First-principles data

Within HSE06, the (10-11) surface of Zr5C4 [R-3m] (11.5 Å film) is found to have an electronic density of states near the Fermi level (within about 0.2 eV) of 0.356 states/eV per atom.
intermetallic HfTiCu(110) [P4/nmm] (10.8 Å thick film) was studied in HISS, where its electronic density of states near the Fermi level (within about 0.2 eV) equals 0.670 states/eV per atom.